Calculated properties

ordered Tl2Cd0.5Hg0.5SiTe4 (P-42m); optPBE-vdW (remark: doubtful: it includes the strain energy of another functional's geometry); Tl2HgSiTe4–Tl2CdSiTe4 mixing energy (I-42m endmembers as reference): 0.070 meV/atom